We ran LDA on the anatase polymorph of TiO2 doped substitutionally with 1 La (for Ti) and interstitially with 1 Li per 8 formula units (energetically preferred among sampled configurations, mechanically free, P1 structure, axes a ≤ b of the anatase parent cell) (remark: the same calculation in r2SCAN+rVV10 missed its lab check; the cell is polar, so this may be a frozen ferroelectric's response) and found that its soft-mode share of the ionic permittivity along b is 0.21 and its soft-mode share of the ionic permittivity along c is 0.13.